DFT results

Crystal, Space group, System, Method, Result
Hf₂CN, I4₁/amd, "S dopant on a N site, site fraction 1/8", optPBE-vdW, density of states N(E) averaged over approximately E_F ± 0.4 eV 0.230 states/eV per atom
ScRh₂Ni, P4/mmm, -, rMS-RPBEl, density of states N(E) averaged over approximately E_F ± 0.4 eV 0.979 states/eV per atom
NiPo, P6₃/mmc, "neutral vacancy on the Po sublattice, 32 atoms per supercell", r²SCAN, density of states N(E) averaged over approximately E_F ± 0.4 eV 0.661 states/eV per atom
CaRu₂BGe₂, P4/mmm, "neutral antisite Ca on the Ru sublattice, 24 atoms per supercell", GGA-PBEsol, density of states N(E) averaged over approximately E_F ± 0.4 eV 0.321 states/eV per atom
PtNiCu₂, I4/mmm, "Pd dopant on a Ni site, site fraction 1/8", HISS, density of states N(E) averaged over approximately E_F ± 0.4 eV 0.234 states/eV per atom; spin polarisation near the Fermi level -6.08 %; M_tot per cell 7.203 μB; maximum spin magnetic moment on a single atom 0.979 μB
Ti₂TaB₆, P-31m, "neutral vacancy on the Ti sublattice, 54 atoms per supercell", GGA-PBEsol, density of states N(E) averaged over approximately E_F ± 0.4 eV 0.179 states/eV per atom
Pd₅Ag₄, I4/mmm, "neutral vacancy on the Ag sublattice, 27 atoms per supercell", GGA-PBEsol, density of states N(E) averaged over approximately E_F ± 0.4 eV 0.788 states/eV per atom
L11 PtCu, -, "Sn dopant on a Pt site, dopant: Sn, 12.5%", GGA-PBEsol, density of states N(E) averaged over approximately E_F ± 0.4 eV 0.388 states/eV per atom